| compound | space group | theory | density [g/cm³] | energy above competing phases [meV/atom] | cohesive energy [eV/atom] |
|---|---|---|---|---|---|
| Cs2SnF6 | P-3m1 | r2SCAN+rVV10 | 4.96 | -80 | 4.22 |